Relaxed structures from a DFT study of MoCp2Cl2 adsorbed on Mo(110) precovered with 9.1 CO per nm²

They can include metastable forms and reference structures, such as a clean host or a free molecule. Learned potentials proposed many of the starting structures, and made any amorphous part.

A slab (C26Cl2H10Mo101O16, net moment 1 μB), relaxed in rev-vdW-DF2 with the first 50 atoms held:
155
Lattice="13.6343 0 0 -4.5448 12.8545 0 0 0 27.5" pbc="T T F"
Mo 0 0 6
Mo 2.727 0 6
Mo 5.454 0 6
Mo 8.181 0 6
Mo 10.907 0 6
Mo -0.909 2.571 6
Mo 1.818 2.571 6
Mo 4.545 2.571 6
Mo 7.272 2.571 6
Mo 9.998 2.571 6
Mo -1.818 5.142 6
Mo 0.909 5.142 6
Mo 3.636 5.142 6
Mo 6.363 5.142 6
Mo 9.089 5.142 6
Mo -2.727 7.713 6
Mo 0 7.713 6
Mo 2.727 7.713 6
Mo 5.454 7.713 6
Mo 8.181 7.713 6
Mo -3.636 10.284 6
Mo -0.909 10.284 6
Mo 1.818 10.284 6
Mo 4.545 10.284 6
Mo 7.272 10.284 6
Mo 0.909 1.286 8.226
Mo 3.636 1.286 8.226
Mo 6.363 1.286 8.226
Mo 9.089 1.286 8.226
Mo 11.816 1.286 8.226
Mo 0 3.856 8.226
Mo 2.727 3.856 8.226
Mo 5.454 3.856 8.226
Mo 8.181 3.856 8.226
Mo 10.907 3.856 8.226
Mo -0.909 6.427 8.226
Mo 1.818 6.427 8.226
Mo 4.545 6.427 8.226
Mo 7.272 6.427 8.226
Mo 9.999 6.427 8.226
Mo -1.818 8.998 8.226
Mo 0.909 8.998 8.226
Mo 3.636 8.998 8.226
Mo 6.363 8.998 8.226
Mo 9.089 8.998 8.226
Mo -2.727 11.569 8.226
Mo 0 11.569 8.226
Mo 2.727 11.569 8.226
Mo 5.454 11.569 8.226
Mo 8.181 11.569 8.226
Mo 0.006 0.001 10.383
Mo 8.165 0.017 10.437
Mo -0.9 2.565 10.445
Mo 4.55 2.564 10.413
Mo 0.914 5.133 10.445
Mo 2.759 7.738 10.437
Mo 5.457 7.687 10.436
Mo 8.171 7.718 10.436
Mo 10.889 7.727 10.445
Mo -3.629 10.29 10.432
Mo 1.798 10.3 10.436
Mo 7.283 10.262 10.438
Mo 6.339 12.834 10.435
Mo -1.824 12.851 10.435
Mo 5.447 0.005 10.454
Mo 1.825 2.585 10.465
Mo 7.278 2.574 10.456
Mo 9.988 2.603 10.483
Mo 3.633 5.138 10.465
Mo 6.364 5.143 10.471
Mo 11.813 5.142 10.473
Mo 9.071 5.152 10.459
Mo -0.017 7.703 10.464
Mo -0.92 10.296 10.469
Mo 4.554 10.279 10.472
Mo 2.745 3.832 12.637
Mo -0.014 3.888 12.643
Mo 5.447 3.869 12.588
Mo 10.9 3.89 12.602
Mo -0.923 6.446 12.584
Mo 3.68 8.949 12.566
Mo 6.355 8.982 12.65
Mo 5.481 11.582 12.57
Mo 0.95 1.333 12.701
Mo 3.67 1.309 12.665
Mo 6.36 1.282 12.666
Mo 9.12 1.294 12.692
Mo 11.879 1.373 12.664
Mo 1.809 6.374 12.653
Mo 4.559 6.379 12.722
Mo 7.245 6.45 12.651
Mo 9.974 6.452 12.658
Mo -1.825 8.996 12.706
Mo 0.932 8.985 12.668
Mo 9.086 8.986 12.674
Mo 8.162 11.539 12.654
Mo -2.744 11.592 12.746
Mo 0.003 11.571 12.706
Mo 2.732 11.565 12.657
Mo 8.107 3.9 12.825
C 0.858 5.378 14.08
C 7.285 10.437 14.061
C 1.865 2.326 14.198
C 10.05 0.506 14.32
C 1.962 8.298 14.263
C 3.705 10.857 14.278
C 9.22 3.132 14.361
C 10.775 5.762 14.381
C -0.977 8.252 14.391
C -3.855 12.294 14.365
C 7.186 0.796 14.458
C 4.377 1.061 14.541
C 12.494 1.964 14.511
C -1.854 10.934 14.476
C 0.902 11.048 14.456
C 9.56 8.449 14.568
C 6.488 4.126 14.703
C 5.082 4.619 14.702
C 7.373 5.318 14.768
O 6.652 9.698 14.825
O 0.162 4.742 14.867
C 6.51 6.489 14.932
H 4.249 6.763 14.867
H 4.31 3.973 15.125
C 5.102 6.063 15.102
O 2.183 2.909 15.202
H 6.719 3.253 15.319
H 8.297 5.285 15.343
H 6.883 7.461 15.258
O 10.303 0.172 15.415
O 2.339 8.124 15.374
O 4.044 10.591 15.369
O 9.546 3.055 15.493
O 11.069 5.504 15.484
O -0.737 7.942 15.497
O -4.128 12.452 15.494
O 7.394 0.689 15.603
O 12.655 2.195 15.638
O -1.7 10.79 15.627
O 1.121 10.909 15.596
O 4.526 1.063 15.698
O 9.649 8.294 15.719
H 2.54 5.415 16.107
C 3.036 5.478 17.072
H 3.962 3.438 17.299
Mo 5.269 6.197 17.312
Cl 5.526 8.45 17.429
C 3.781 4.432 17.703
H 2.579 7.565 17.71
Cl 7.163 5.051 17.871
C 3.029 6.602 17.935
C 4.253 4.932 18.95
C 3.798 6.278 19.091
H 4.876 4.391 19.657
H 4.015 6.945 19.921

A slab (C26Cl2H10Mo101O16, net moment 0.8 μB), relaxed in rev-vdW-DF2 with the first 50 atoms held:
155
Lattice="13.6343 0 0 -4.5448 12.8545 0 0 0 27.5" pbc="T T F"
Mo 0 0 6
Mo 2.727 0 6
Mo 5.454 0 6
Mo 8.181 0 6
Mo 10.907 0 6
Mo -0.909 2.571 6
Mo 1.818 2.571 6
Mo 4.545 2.571 6
Mo 7.272 2.571 6
Mo 9.998 2.571 6
Mo -1.818 5.142 6
Mo 0.909 5.142 6
Mo 3.636 5.142 6
Mo 6.363 5.142 6
Mo 9.089 5.142 6
Mo -2.727 7.713 6
Mo 0 7.713 6
Mo 2.727 7.713 6
Mo 5.454 7.713 6
Mo 8.181 7.713 6
Mo -3.636 10.284 6
Mo -0.909 10.284 6
Mo 1.818 10.284 6
Mo 4.545 10.284 6
Mo 7.272 10.284 6
Mo 0.909 1.286 8.226
Mo 3.636 1.286 8.226
Mo 6.363 1.286 8.226
Mo 9.089 1.286 8.226
Mo 11.816 1.286 8.226
Mo 0 3.856 8.226
Mo 2.727 3.856 8.226
Mo 5.454 3.856 8.226
Mo 8.181 3.856 8.226
Mo 10.907 3.856 8.226
Mo -0.909 6.427 8.226
Mo 1.818 6.427 8.226
Mo 4.545 6.427 8.226
Mo 7.272 6.427 8.226
Mo 9.999 6.427 8.226
Mo -1.818 8.998 8.226
Mo 0.909 8.998 8.226
Mo 3.636 8.998 8.226
Mo 6.363 8.998 8.226
Mo 9.089 8.998 8.226
Mo -2.727 11.569 8.226
Mo 0 11.569 8.226
Mo 2.727 11.569 8.226
Mo 5.454 11.569 8.226
Mo 8.181 11.569 8.226
Mo 5.447 0.01 10.436
Mo 8.159 0.011 10.445
Mo 7.279 2.571 10.443
Mo -1.813 5.14 10.434
Mo 3.648 5.122 10.439
Mo 0.927 5.174 10.435
Mo 6.387 5.156 10.434
Mo -2.719 7.699 10.439
Mo -0.016 7.734 10.429
Mo 5.435 7.685 10.405
Mo -0.911 10.282 10.436
Mo 1.805 10.299 10.436
Mo 7.29 10.317 10.402
Mo -1.804 12.841 10.432
Mo 0.021 0.028 10.468
Mo 1.819 2.559 10.471
Mo 4.551 2.568 10.465
Mo 10.001 2.57 10.454
Mo 12.709 2.588 10.456
Mo 9.111 5.128 10.451
Mo 2.72 7.722 10.473
Mo 8.174 7.718 10.508
Mo 4.546 10.272 10.502
Mo 9.994 10.262 10.451
Mo 6.351 12.849 10.458
Mo 0.932 1.29 12.596
Mo -0.909 6.427 12.64
Mo 1.788 6.417 12.594
Mo 4.556 6.419 12.597
Mo 7.255 6.402 12.583
Mo 3.618 8.995 12.588
Mo 9.09 8.982 12.589
Mo 5.439 11.552 12.589
Mo 8.186 11.562 12.611
Mo 3.622 1.259 12.652
Mo 6.379 1.287 12.709
Mo 9.082 1.268 12.692
Mo 11.796 1.271 12.659
Mo -0.02 3.81 12.676
Mo 5.415 3.792 12.689
Mo 2.704 3.916 12.701
Mo 8.16 3.854 12.685
Mo 10.889 3.852 12.718
Mo 10.017 6.406 12.701
Mo -1.829 9.011 12.694
Mo 0.889 8.989 12.685
Mo -2.698 11.588 12.683
Mo -0.014 11.564 12.674
Mo 2.69 11.572 12.689
Mo 6.356 8.994 12.821
C -0.806 2.642 14.089
C 4.484 2.712 14.103
C 5.445 7.78 14.137
C 7.257 10.251 14.074
C 9.884 0.537 14.4
C 7.25 4.403 14.421
C 9.087 7.065 14.362
C 1.637 8.25 14.417
C 3.491 10.819 14.376
C -3.055 12.527 14.434
C 1.887 4.542 14.45
C -2.617 9.602 14.468
C 6.984 0.834 14.597
C 10.218 4.18 14.606
C -1.282 6.652 14.638
C 0.298 11.186 14.658
O 3.897 1.917 14.849
O 12.471 1.734 14.85
O 7.813 11.03 14.867
O 4.929 7.099 15.002
O 1.348 0.075 15.524
O 10.146 0.188 15.492
O 6.947 4.668 15.52
O 8.72 7.313 15.453
O 1.959 7.953 15.502
O 3.797 10.525 15.474
O 1.596 4.801 15.553
O -2.948 9.719 15.591
O 7.127 0.704 15.744
O 10.033 4.262 15.752
O -1.416 6.735 15.786
O 0.4 11.047 15.804
H 5.918 10.472 16.572
H 7.732 12.361 16.668
H 8.511 9.679 16.764
C 6.347 9.844 17.347
C 7.718 9.439 17.465
C 8.014 12.415 17.715
H -3.702 11.241 17.772
C 9.177 11.814 18.304
C 5.634 9.255 18.419
H 10.901 0.752 18.608
C 7.853 8.658 18.643
H 4.576 9.394 18.62
C 11.843 0.226 18.734
H 8.769 8.21 19.02
C 6.553 8.554 19.237
Mo 7.265 10.801 19.285
C 9.178 12.12 19.683
C 12.543 0.02 19.965
H 6.321 8.056 20.172
Cl 5.221 11.521 20.292
H -3.725 11.787 20.411
H 12.225 0.36 20.946
Cl 7.932 10.052 21.463

A slab (C26Cl2H10Mo101O16, net moment 1.8 μB), relaxed in rev-vdW-DF2 with the first 50 atoms held:
155
Lattice="13.6343 0 0 -4.5448 12.8545 0 0 0 27.5" pbc="T T F"
Mo 0 0 6
Mo 2.727 0 6
Mo 5.454 0 6
Mo 8.181 0 6
Mo 10.907 0 6
Mo -0.909 2.571 6
Mo 1.818 2.571 6
Mo 4.545 2.571 6
Mo 7.272 2.571 6
Mo 9.998 2.571 6
Mo -1.818 5.142 6
Mo 0.909 5.142 6
Mo 3.636 5.142 6
Mo 6.363 5.142 6
Mo 9.089 5.142 6
Mo -2.727 7.713 6
Mo 0 7.713 6
Mo 2.727 7.713 6
Mo 5.454 7.713 6
Mo 8.181 7.713 6
Mo -3.636 10.284 6
Mo -0.909 10.284 6
Mo 1.818 10.284 6
Mo 4.545 10.284 6
Mo 7.272 10.284 6
Mo 0.909 1.286 8.226
Mo 3.636 1.286 8.226
Mo 6.363 1.286 8.226
Mo 9.089 1.286 8.226
Mo 11.816 1.286 8.226
Mo 0 3.856 8.226
Mo 2.727 3.856 8.226
Mo 5.454 3.856 8.226
Mo 8.181 3.856 8.226
Mo 10.907 3.856 8.226
Mo -0.909 6.427 8.226
Mo 1.818 6.427 8.226
Mo 4.545 6.427 8.226
Mo 7.272 6.427 8.226
Mo 9.999 6.427 8.226
Mo -1.818 8.998 8.226
Mo 0.909 8.998 8.226
Mo 3.636 8.998 8.226
Mo 6.363 8.998 8.226
Mo 9.089 8.998 8.226
Mo -2.727 11.569 8.226
Mo 0 11.569 8.226
Mo 2.727 11.569 8.226
Mo 5.454 11.569 8.226
Mo 8.181 11.569 8.226
Mo 13.61 0.028 10.45
Mo 4.553 2.578 10.444
Mo 7.281 2.586 10.449
Mo 12.693 2.582 10.421
Mo 0.942 5.145 10.444
Mo 6.385 5.132 10.448
Mo -1.797 5.174 10.441
Mo 8.197 7.696 10.441
Mo 10.886 7.721 10.427
Mo -3.622 10.309 10.43
Mo -0.884 10.274 10.427
Mo 4.521 10.295 10.438
Mo 0.906 12.853 10.434
Mo 3.629 12.853 10.443
Mo 10.893 0.002 10.452
Mo 1.811 2.557 10.463
Mo 9.995 2.578 10.454
Mo 3.647 5.125 10.48
Mo 9.1 5.13 10.454
Mo 0.001 7.703 10.462
Mo 2.699 7.704 10.451
Mo 5.455 7.713 10.465
Mo 1.805 10.29 10.46
Mo 7.258 10.268 10.46
Mo -1.805 12.832 10.457
Mo 0.87 1.282 12.58
Mo 6.337 1.27 12.624
Mo -0.048 3.849 12.594
Mo -0.907 6.395 12.58
Mo 4.537 6.412 12.552
Mo -1.82 9.008 12.606
Mo 6.388 8.986 12.586
Mo -2.741 11.532 12.582
Mo 3.594 1.284 12.695
Mo 9.063 1.266 12.658
Mo 11.811 1.296 12.701
Mo 5.484 3.836 12.701
Mo 10.839 3.807 12.695
Mo 2.732 3.853 12.658
Mo 8.152 3.866 12.723
Mo 1.809 6.377 12.676
Mo 7.287 6.395 12.672
Mo 10.043 6.44 12.673
Mo 0.889 8.938 12.705
Mo 3.64 8.993 12.657
Mo 9.045 8.957 12.687
Mo 2.712 11.566 12.705
Mo 5.457 11.561 12.687
Mo 8.202 11.553 12.674
Mo -0.024 11.56 12.762
C 2.478 1.91 14.255
C 4.634 8.497 14.315
C 9.246 11.019 14.337
C 11.047 6.1 14.397
C 6.427 10.972 14.381
C -1.094 12.269 14.367
C 9.609 0.68 14.533
C 12.611 0.86 14.511
C 1.543 8.157 14.452
C 9.079 8.166 14.544
C 0.831 10.803 14.471
C 3.541 11.027 14.48
C 6.605 0.77 14.563
H 4.85 3.328 14.608
C 10.317 3.358 14.587
C -0.384 3.848 14.607
C 5.453 5.563 14.609
C -1.57 8.983 14.641
C 7.052 3.86 14.829
C 6.757 6.206 14.833
C 7.734 5.15 14.865
H 4.533 6.123 14.86
C 5.59 4.118 14.983
Cl 2.45 4.951 14.959
O 1.988 1.992 15.332
H 7.512 2.98 15.279
H 8.708 5.28 15.33
H 6.856 7.12 15.414
O 5.048 8.405 15.411
O 11.408 6.056 15.513
O 6.645 10.73 15.506
O 9.605 10.934 15.451
O -1.438 12.334 15.49
O 12.889 0.745 15.636
O 1.723 7.912 15.58
O 0.972 10.679 15.625
O 3.735 10.91 15.623
O 9.74 0.509 15.677
O 6.657 0.635 15.721
O 10.116 3.28 15.735
O 9.042 7.941 15.689
O -0.473 3.819 15.759
O -1.485 8.989 15.791
H 4.306 1.506 16.454
Mo 4.338 4.556 16.72
C 4.364 2.277 17.216
H 6.571 2.623 17.426
Cl 4.014 6.658 17.591
H 2.206 2.658 17.691
C 5.557 2.87 17.729
C 3.254 2.873 17.886
C 5.187 3.817 18.729
C 3.763 3.805 18.831
H 5.864 4.451 19.296
H 3.168 4.451 19.47

A slab (C26Cl2H10Mo101O16), relaxed in rev-vdW-DF2 with the first 50 atoms held:
155
Lattice="13.6343 0 0 -4.5448 12.8545 0 0 0 27.5" pbc="T T F"
Mo 0 0 6
Mo 2.727 0 6
Mo 5.454 0 6
Mo 8.181 0 6
Mo 10.907 0 6
Mo -0.909 2.571 6
Mo 1.818 2.571 6
Mo 4.545 2.571 6
Mo 7.272 2.571 6
Mo 9.998 2.571 6
Mo -1.818 5.142 6
Mo 0.909 5.142 6
Mo 3.636 5.142 6
Mo 6.363 5.142 6
Mo 9.089 5.142 6
Mo -2.727 7.713 6
Mo 0 7.713 6
Mo 2.727 7.713 6
Mo 5.454 7.713 6
Mo 8.181 7.713 6
Mo -3.636 10.284 6
Mo -0.909 10.284 6
Mo 1.818 10.284 6
Mo 4.545 10.284 6
Mo 7.272 10.284 6
Mo 0.909 1.286 8.226
Mo 3.636 1.286 8.226
Mo 6.363 1.286 8.226
Mo 9.089 1.286 8.226
Mo 11.816 1.286 8.226
Mo 0 3.856 8.226
Mo 2.727 3.856 8.226
Mo 5.454 3.856 8.226
Mo 8.181 3.856 8.226
Mo 10.907 3.856 8.226
Mo -0.909 6.427 8.226
Mo 1.818 6.427 8.226
Mo 4.545 6.427 8.226
Mo 7.272 6.427 8.226
Mo 9.999 6.427 8.226
Mo -1.818 8.998 8.226
Mo 0.909 8.998 8.226
Mo 3.636 8.998 8.226
Mo 6.363 8.998 8.226
Mo 9.089 8.998 8.226
Mo -2.727 11.569 8.226
Mo 0 11.569 8.226
Mo 2.727 11.569 8.226
Mo 5.454 11.569 8.226
Mo 8.181 11.569 8.226
Mo 10.921 0.004 10.449
Mo 1.847 2.571 10.408
Mo 7.273 2.569 10.447
Mo 9.993 2.578 10.427
Mo 3.656 5.136 10.447
Mo 11.802 5.142 10.422
Mo -2.719 7.707 10.433
Mo -0.009 7.715 10.41
Mo 5.441 7.732 10.436
Mo -0.9 10.274 10.436
Mo 1.824 10.28 10.435
Mo 0.91 12.85 10.443
Mo 3.639 12.838 10.427
Mo 9.087 12.847 10.421
Mo 4.561 2.567 10.457
Mo 12.72 2.569 10.474
Mo 0.907 5.135 10.459
Mo 9.11 5.122 10.454
Mo 6.378 5.166 10.471
Mo 2.718 7.707 10.467
Mo 8.182 7.717 10.473
Mo -3.635 10.28 10.488
Mo 4.537 10.277 10.488
Mo 7.259 10.289 10.451
Mo -1.821 12.837 10.463
Mo 0.889 1.223 12.628
Mo 9.122 1.268 12.629
Mo 11.824 1.274 12.615
Mo -0.006 3.855 12.59
Mo -0.911 6.428 12.639
Mo 1.762 6.431 12.586
Mo 7.254 6.474 12.587
Mo 0.91 8.975 12.636
Mo 9.067 9.003 12.623
Mo -2.728 11.56 12.596
Mo 3.665 1.287 12.675
Mo 6.407 1.296 12.685
Mo 2.689 3.825 12.681
Mo 5.463 3.889 12.705
Mo 8.179 3.866 12.691
Mo 10.005 6.434 12.668
Mo 4.514 6.455 12.687
Mo -1.816 8.982 12.67
Mo 3.609 9.018 12.707
Mo 6.385 8.993 12.657
Mo 0.012 11.561 12.674
Mo 2.72 11.575 12.681
Mo 5.448 11.606 12.661
Mo 8.184 11.587 12.674
Mo 10.916 3.84 12.771
C 12.005 3.061 14.32
C 1.608 4.359 14.31
C 3.365 6.881 14.285
C 4.588 4.514 14.43
C 7.347 4.599 14.385
C 9.179 7.052 14.376
C -2.671 9.527 14.404
C -0.939 12.048 14.394
C 3.074 1.971 14.5
C 5.917 1.999 14.525
C 10.085 4.486 14.517
H 5.562 9.008 14.47
C 1.972 12.134 14.499
C 0.561 0.916 14.591
C 8.893 1.584 14.632
C 0.367 9.246 14.584
C 7.697 9.87 14.636
C -1.209 6.607 14.658
H 4.756 11.68 14.822
C 6.991 12.107 14.841
C 6.225 9.851 14.877
C 8.137 11.247 14.864
C 5.787 11.28 14.889
H 8.291 9.1 15.126
H 11.551 0.273 15.234
O 2.787 6.891 15.318
O 12.285 2.833 15.442
O 1.204 4.556 15.394
Cl 3.386 9.645 15.397
H 9.054 11.46 15.406
O 7.155 4.924 15.497
O 8.892 7.232 15.506
O -2.969 9.73 15.522
O -1.291 12.11 15.509
O 2.954 2.139 15.645
O 4.384 4.63 15.577
O 1.778 12.261 15.644
O 0.444 0.776 15.736
O 5.841 2.169 15.674
O 9.933 4.612 15.665
O 0.182 9.338 15.726
O 8.844 1.708 15.782
O -1.333 6.66 15.805
H 6.311 7.26 16.174
Mo 5.267 10.064 16.769
C 6.02 7.88 17.019
H 3.87 7.348 17.299
H 7.933 8.961 17.534
C 4.742 7.902 17.637
C 6.875 8.795 17.725
Cl 5.284 12.116 17.808
C 4.781 8.812 18.724
C 6.098 9.349 18.792
H 3.946 9.072 19.369
H 6.443 10.092 19.505

A slab (C26Cl2H10Mo101O16, net moment 0.8 μB), relaxed in rev-vdW-DF2 with the first 50 atoms held:
155
Lattice="13.6343 0 0 -4.5448 12.8545 0 0 0 27.5" pbc="T T F"
Mo 0 0 6
Mo 2.727 0 6
Mo 5.454 0 6
Mo 8.181 0 6
Mo 10.907 0 6
Mo -0.909 2.571 6
Mo 1.818 2.571 6
Mo 4.545 2.571 6
Mo 7.272 2.571 6
Mo 9.998 2.571 6
Mo -1.818 5.142 6
Mo 0.909 5.142 6
Mo 3.636 5.142 6
Mo 6.363 5.142 6
Mo 9.089 5.142 6
Mo -2.727 7.713 6
Mo 0 7.713 6
Mo 2.727 7.713 6
Mo 5.454 7.713 6
Mo 8.181 7.713 6
Mo -3.636 10.284 6
Mo -0.909 10.284 6
Mo 1.818 10.284 6
Mo 4.545 10.284 6
Mo 7.272 10.284 6
Mo 0.909 1.286 8.226
Mo 3.636 1.286 8.226
Mo 6.363 1.286 8.226
Mo 9.089 1.286 8.226
Mo 11.816 1.286 8.226
Mo 0 3.856 8.226
Mo 2.727 3.856 8.226
Mo 5.454 3.856 8.226
Mo 8.181 3.856 8.226
Mo 10.907 3.856 8.226
Mo -0.909 6.427 8.226
Mo 1.818 6.427 8.226
Mo 4.545 6.427 8.226
Mo 7.272 6.427 8.226
Mo 9.999 6.427 8.226
Mo -1.818 8.998 8.226
Mo 0.909 8.998 8.226
Mo 3.636 8.998 8.226
Mo 6.363 8.998 8.226
Mo 9.089 8.998 8.226
Mo -2.727 11.569 8.226
Mo 0 11.569 8.226
Mo 2.727 11.569 8.226
Mo 5.454 11.569 8.226
Mo 8.181 11.569 8.226
Mo 5.447 0.01 10.435
Mo 8.159 0.012 10.444
Mo 7.278 2.571 10.443
Mo -1.812 5.14 10.434
Mo 3.649 5.122 10.44
Mo 0.927 5.173 10.435
Mo 6.387 5.156 10.433
Mo -2.719 7.699 10.439
Mo -0.015 7.734 10.429
Mo 5.435 7.686 10.406
Mo -0.91 10.282 10.435
Mo 1.805 10.299 10.435
Mo 7.29 10.316 10.404
Mo -1.805 12.841 10.432
Mo 0.02 0.026 10.47
Mo 1.819 2.559 10.471
Mo 4.55 2.568 10.465
Mo 10.001 2.57 10.454
Mo 12.709 2.587 10.456
Mo 9.111 5.128 10.451
Mo 2.72 7.722 10.473
Mo 8.174 7.717 10.508
Mo 4.546 10.271 10.502
Mo 9.993 10.261 10.451
Mo 6.351 12.848 10.458
Mo 0.93 1.289 12.596
Mo -0.909 6.425 12.64
Mo 1.788 6.416 12.594
Mo 4.557 6.42 12.598
Mo 7.255 6.403 12.583
Mo 3.619 8.996 12.588
Mo 9.09 8.982 12.59
Mo 5.438 11.552 12.591
Mo 8.185 11.56 12.614
Mo 3.622 1.258 12.651
Mo 6.378 1.287 12.708
Mo 9.081 1.267 12.691
Mo 11.795 1.27 12.66
Mo -0.02 3.809 12.677
Mo 5.415 3.792 12.688
Mo 2.704 3.916 12.701
Mo 8.159 3.854 12.684
Mo 10.889 3.851 12.717
Mo 10.018 6.404 12.698
Mo -1.829 9.008 12.692
Mo 0.889 8.988 12.685
Mo -2.698 11.587 12.684
Mo -0.016 11.562 12.673
Mo 2.688 11.571 12.686
Mo 6.358 8.997 12.826
C -0.808 2.642 14.089
C 4.484 2.711 14.102
C 5.442 7.784 14.139
C 7.262 10.247 14.086
C 9.885 0.526 14.39
C 7.248 4.397 14.421
C 9.085 7.048 14.361
C 1.623 8.243 14.419
C 3.468 10.81 14.377
C -3.048 12.533 14.432
C 1.886 4.538 14.451
C -2.643 9.589 14.456
C 6.984 0.826 14.594
C 10.215 4.171 14.606
C -1.29 6.647 14.637
C 0.285 11.178 14.658
O 3.898 1.916 14.849
O 12.468 1.734 14.851
O 7.813 11.017 14.889
O 4.926 7.104 15.004
O 1.356 0.093 15.519
O 10.144 0.173 15.483
O 6.945 4.661 15.521
O 8.72 7.287 15.455
O 1.94 7.943 15.505
O 3.76 10.514 15.478
O 1.596 4.795 15.554
O -2.986 9.696 15.576
O 7.127 0.693 15.741
O 10.03 4.251 15.751
O -1.427 6.729 15.784
O 0.383 11.038 15.805
H 5.918 10.761 16.597
H 8.264 9.396 16.736
H 7.606 12.476 16.766
C 7.447 9.334 17.447
C 6.204 10.048 17.364
H -3.862 10.994 17.411
C 8.044 12.391 17.756
C 9.191 11.6 18.1
C 5.401 9.648 18.455
C 7.415 8.524 18.607
H 4.411 10.03 18.681
C 12.138 0.19 18.925
H 11.271 0.839 18.998
H 8.212 7.876 18.958
C 6.154 8.741 19.251
Mo 7.336 10.745 19.314
C 9.449 11.778 19.477
H -3.4 11.294 20.047
C 8.443 12.644 20.006
H 5.837 8.305 20.193
Cl 5.584 11.62 20.687
H 12.877 0.078 21.046
Cl 8.218 9.737 21.301

A slab (C26Cl2H10Mo101O16), relaxed in rev-vdW-DF2 with the first 50 atoms held:
155
Lattice="13.6343 0 0 -4.5448 12.8545 0 0 0 27.5" pbc="T T F"
Mo 0 0 6
Mo 2.727 0 6
Mo 5.454 0 6
Mo 8.181 0 6
Mo 10.907 0 6
Mo -0.909 2.571 6
Mo 1.818 2.571 6
Mo 4.545 2.571 6
Mo 7.272 2.571 6
Mo 9.998 2.571 6
Mo -1.818 5.142 6
Mo 0.909 5.142 6
Mo 3.636 5.142 6
Mo 6.363 5.142 6
Mo 9.089 5.142 6
Mo -2.727 7.713 6
Mo 0 7.713 6
Mo 2.727 7.713 6
Mo 5.454 7.713 6
Mo 8.181 7.713 6
Mo -3.636 10.284 6
Mo -0.909 10.284 6
Mo 1.818 10.284 6
Mo 4.545 10.284 6
Mo 7.272 10.284 6
Mo 0.909 1.286 8.226
Mo 3.636 1.286 8.226
Mo 6.363 1.286 8.226
Mo 9.089 1.286 8.226
Mo 11.816 1.286 8.226
Mo 0 3.856 8.226
Mo 2.727 3.856 8.226
Mo 5.454 3.856 8.226
Mo 8.181 3.856 8.226
Mo 10.907 3.856 8.226
Mo -0.909 6.427 8.226
Mo 1.818 6.427 8.226
Mo 4.545 6.427 8.226
Mo 7.272 6.427 8.226
Mo 9.999 6.427 8.226
Mo -1.818 8.998 8.226
Mo 0.909 8.998 8.226
Mo 3.636 8.998 8.226
Mo 6.363 8.998 8.226
Mo 9.089 8.998 8.226
Mo -2.727 11.569 8.226
Mo 0 11.569 8.226
Mo 2.727 11.569 8.226
Mo 5.454 11.569 8.226
Mo 8.181 11.569 8.226
Mo 2.716 0.016 10.447
Mo 5.462 0.03 10.438
Mo 13.625 0.015 10.433
Mo -0.893 2.558 10.442
Mo 4.539 2.584 10.446
Mo 7.254 2.564 10.432
Mo 0.92 5.127 10.442
Mo 11.815 5.121 10.449
Mo 9.097 5.173 10.426
Mo 0.017 7.702 10.445
Mo 2.744 7.679 10.431
Mo 5.446 7.708 10.419
Mo -0.93 10.28 10.431
Mo 1.795 10.25 10.43
Mo 1.826 2.567 10.46
Mo 9.995 2.567 10.471
Mo 3.64 5.13 10.459
Mo 6.372 5.166 10.453
Mo 8.188 7.73 10.462
Mo 10.903 7.72 10.493
Mo 4.55 10.287 10.451
Mo 7.273 10.29 10.465
Mo 9.979 10.299 10.475
Mo 3.658 12.846 10.467
Mo 6.358 12.84 10.458
Mo 6.361 1.279 12.62
Mo 9.065 1.258 12.601
Mo 10.902 3.856 12.59
Mo 10.004 6.411 12.624
Mo 7.288 6.514 12.607
Mo -1.789 8.967 12.577
Mo 0.916 9.012 12.571
Mo 3.602 9.015 12.638
Mo 6.365 9.074 12.55
Mo -2.778 11.54 12.585
Mo -0.023 11.52 12.63
Mo 2.756 11.614 12.639
Mo 8.124 11.604 12.645
Mo 3.632 1.227 12.715
Mo 11.785 1.274 12.675
Mo -0.005 3.849 12.684
Mo 5.42 3.811 12.705
Mo 2.718 3.852 12.707
Mo 8.163 3.867 12.668
Mo -0.887 6.424 12.669
Mo 1.836 6.428 12.691
Mo 0.889 1.244 12.767
Mo 4.596 6.472 12.754
Mo 9.035 9.034 12.837
Mo 5.434 11.553 12.793
C 3.19 12.831 14.231
C 10.741 1.76 14.336
C 7.079 3.156 14.312
C 9.303 4.36 14.305
C -1.817 7.044 14.335
C 7.676 10.039 14.339
C 2.004 0.493 14.352
C 4.643 0.646 14.388
C -0.961 4.389 14.393
C 5.796 6.006 14.369
C 0.933 7.113 14.382
C 3.03 9.812 14.407
C 0.146 10.647 14.439
C -0.118 1.698 14.484
C 4.385 3.536 14.473
C 1.841 4.267 14.502
C 3.656 7.062 14.47
Cl -2.839 9.981 14.58
C 6.168 9.973 14.555
Cl 8.738 7.211 14.705
H 5.69 9.07 14.963
H 9.049 11.804 14.983
C 8.088 11.285 15.058
C 5.764 11.233 15.178
O 7.871 0.267 15.373
O 10.371 1.934 15.436
O 9.529 4.53 15.445
O 2.124 0.165 15.484
O 4.969 0.531 15.505
O 7.002 2.91 15.46
O -1.259 4.485 15.52
O 6.121 5.878 15.49
O -2.059 7.209 15.474
O 0.734 7.389 15.502
C 6.904 11.967 15.494
O -0.321 1.778 15.635
O 4.269 3.405 15.628
O 1.63 4.387 15.642
O 3.495 7.203 15.621
O 2.889 10.007 15.554
O 0.127 10.337 15.565
H 4.801 11.384 15.661
H 11.46 0.041 16.059
Mo 8.824 9.32 16.062
H 7.246 8.843 16.373
H -2.03 9.003 17.25
C -3.06 9.129 17.571
H -3.326 11.37 17.581
C 9.878 10.381 17.722
H 9.895 7.018 17.795
C 9.678 8.081 17.885
C 8.535 10.079 18.137
C 8.419 8.649 18.226
H 7.752 10.793 18.375
H 7.534 8.099 18.53
